When Pb2CdMn2Se3Br4 [C2/m] is calculated with r2SCAN+U+rVV10, the theoretical density is 6.27 g/cm^3 and the decomposition energy ΔE_d (compound minus competing phases) is 32 meV per atom. We ran r2SCAN on LaOS [Cmce] and found that its theoretical density is 5.29 g/cm^3, its decomposition energy ΔE_d (compound minus competing phases) is -2 meV per atom and its E_coh is 6.14 eV atom⁻¹. In experiments on Al2SiO5 (β), the density is 3.25 g/cm³. We ran r2SCAN on Al2SiO5 [Pmmn] and found that its theoretical density is 3.64 g/cm^3, its decomposition energy ΔE_d (compound minus competing phases) is 31 meV per atom and its E_coh is 6.42 eV atom⁻¹. When CuGaAlF7 [Cc] is calculated with r2SCAN+D4, the theoretical density is 4.07 g/cm^3 and the decomposition energy ΔE_d (compound minus competing phases) is 83 meV per atom.